First-principles data

formula & system & theory & remark & result \\
\hline
dissociation of adsorbed AlH₃Cl into AlH₂Cl* and H* on Al-terminated Al₃Ta(110) & - & rev-vdW-DF2 & this method puts whole depositions too far uphill & ΔE of reaction with adsorbates at infinite separation 0.11 eV \\
hydroxylated (0001) surface of α-quartz SiO₂ with 9.7 geminal Si-OH groups per nm² & etch step (*O)2SiF2 + H2(g) → (*O)SiHF2 + *OH (H2 breaking the Si-O back bond), A_cell = 1.44 nm² & transition-state theory on r2SCAN+rVV10 & this method missed its lab check on barriers; a higher saddle may lie on the way; a lower path may exist & decadic logarithm of the barrier-crossing frequency per vacant site in s⁻¹ from the gas at 1 Torr and 25 °C -37.7; decadic logarithm of the barrier-crossing frequency per vacant site in s⁻¹ from the gas at 1 Torr and 250 °C -19.8; decadic logarithm of the barrier-crossing frequency per vacant site in s⁻¹ from the gas at 1 Torr and 600 °C -10.3 \\
hydrogenated amorphous silicon carbide (SiC:H) with 42% H (modelled as Si40C44H60) & reaction Si-CH3 + H2O → Si-OH + CH4 of one molecule with one Si-CH3 bond, at one 1.88 Å bond picked as typical, with the attacked Si bonded to 4 C, and the leaving C to 3 H and 1 Si at angles of 106°, 108° and 120° to the bond & r2SCAN+rVV10 & this method missed its lab check on reaction energies; the glass is a bond-switching model & energy of reaction (referenced to the free gas and pristine glass, with the byproduct desorbed to the gas phase, negative when favorable) -1.25 eV \\
O2 adsorbed on Ru(0001) precovered with 2.9 C2H5 per nm² & 1.02 nm² cell & rev-vdW-DF2 & an adsorbed state may be short-lived; it may split as it lands; the search may have missed a lower arrangement of the layer & shortest O-Ru distance (adsorbate O, surface Ru) 1.98 Å; O–O bond distance in the adsorbate 1.43 Å \\
the second intermediate in the aqueous cleavage of the Si-N bond of Si(NH2)2-NH in the ring Si(NH2)2NH(SiH2NH) (a cluster model of silicon nitride) by F⁻ & 3 further explicit waters, etchant at 1 mol/L, associative path; at this point: adduct & ωB97M-V/SMD//B3LYP-D4 & - & bond order (Wiberg) of the Si–N linkage to the departing fragment 0.32; IAO atomic charge at the Si centre 1.78 e; leaving N atom charge (IAO) -1.00 e; Wiberg bond index of the newly formed Si–F bond 0.51 \\
bare W(110) substrate & ordered monolayer of the carboxylic acid C13H26O2 (R-COOH → RCOO* + ½ H2, R = dodecyl), coverage 3.54 molecules nm⁻², 1 per surface cell & optB88-vdW on rev-vdW-DF2 geometries & this kind of calculation missed its lab check; such changes were mostly too negative; noisy by about 0.05 eV; a carboxylate has bent over, and binds through its carbon too; a packing with broken molecules is lower, so the layer may not last & work function change upon coating -1.00 eV \\
the fcc Rh(111) / 4 atomic planes of fcc Al(111) / fcc Rh(111) junction & listed from the bottom up, strained by up to 3.2%, close-packed rows parallel, the two leads aligned & PBEsol & the same calculation in r2SCAN missed its lab check; an idealized interface & Dupré work of adhesion of the Al/upper Rh interface 5.19 J/m^2 \\
free-standing (110) slab of monoclinic (P21/c) HfO₂ with 8 cation layers & H₂O coverage of 4 per 38 Å² on each side & r2SCAN+rVV10 & the same calculation in HSE06 missed its lab check; some molecules are loosely bound and turn easily; sensitive to the arrangement of H; the k-mesh can miss a band edge & bulk-referenced ionization potential (average of the two surfaces) 6.69 eV \\
gaseous SnF3Br & name: bromotrifluorotin & B2GP-PLYP-D3(BJ)//ωB97X-D3(BJ) & not checked against measurements & IE_v 12.25 eV; adiabatic ionization energy 11.60 eV; vertical EA 1.48 eV; AEA 2.57 eV; anion vertical electron detachment energy (VEDE) 3.86 eV \\
a-InGaZnO (In:Ga:Zn = 5:1:6) & O atom (bonded to 2 In and 2 Zn; 3.02 Å from the defect) at an O vacancy (charge +2; the missing O was bonded to 3 In and 1 Zn; nearest metals In at 2.4 Å, In at 2.5 Å, Zn at 2.7 Å, In at 2.9 Å and Zn at 3.1 Å) & HSE06 on r2SCAN geometries & such values missed their lab check; a learned potential made the glass & oxygen-17 quadrupolar coupling C_Q -2.95 MHz \\
dissociative electron ionisation of an isolated GeH₃(NCO) molecule giving neutral GeH₂(NCO), H⁺ and 2 outgoing electrons & - & r2SCAN-D4//ωB97X-D3(BJ) & not checked against measurements & thermochemical onset at 0 K 16.99 eV \\
gaseous Ir(MeCp)(CO) & name: carbonyl(methylcyclopentadienyl)iridium & ωB97M-V//ωB97X-D3(BJ) & the singlet is spin-contaminated, so the true gap may differ much; a ground state's spin is unsure & ΔE_elec(singlet − triplet) 0.07 eV \\
breakup of the free Be(OH)⁺ cation into a neutral Be atom and the fragment ion OH⁺ & - & ωB97M-V//ωB97X-D3(BJ) & not checked against measurements & fragmentation energy at 0 K 9.36 eV \\
gas-phase dissociative ionization e⁻ + ZnEt(OH) → Zn(OH) + C2H5⁺ + 2 e⁻ & - & B2GP-PLYP-D3(BJ)//ωB97X-D3(BJ) & not checked against measurements & thermochemical onset at 0 K 11.01 eV \\
antiparallel bilayer HfS₂ with AbC AcB stacking & strain: -4% biaxial, stacking order: bottom → top, anions: uppercase & HSE06 on r2SCAN+rVV10 geometries & not checked against measurements & energy of the valence band top at the Gamma point measured from the vacuum level above -6.561 eV; wavefunction weight on layer 1 from the bottom at the valence band edge E_v 78 %; wavefunction weight on layer 2 from the bottom at the valence band edge E_v 22 %; conduction band minimum at M relative to the top vacuum level -5.156 eV; layer 1 character of the conduction-band minimum (bottom layer = 1) 1 %; layer 2 character of the conduction-band minimum (bottom layer = 1) 99 % \\
bare TiN(100) surface & surface Ti atom (bonded to 5 N, and to Cl of the adsorbate; level with the adsorbate-free surface's top heavy atom; one of 2 alike) beside intact adsorbed MoO2Cl2, adsorbed at a surface density of 0.86 × 10¹⁴ per cm² & r2SCAN on r2SCAN+rVV10 geometries & - & Bader atomic charge q(Ti) in the electronic ground state 1.86 e; Bader charge of Ti with the core hole (hole charge included) 1.48 e \\